Formula & Space group & Case & Theory & CBM depth below vacuum [eV] \\
\hline
monoclinic GeO2 & P21/c & (001) surface, 4.4 Å film & GGA-PBEsol & 5.4 \\